- CO2 (P42/mnm), at 1.5 GPa: SevenNet-0+D3(BJ) (machine-learned potential) (remark: doubtful: it relaxed to a cell whose proportions differ from the given one's by over 8%) minimum optical phonon frequency ω_min at the Γ point (imaginary modes negative) 101.1 cm-1
- Gd2Au2In (P4/mbm): PBEsol minimum optical phonon frequency ω_min at the Γ point (imaginary modes negative) 50.21 cm-1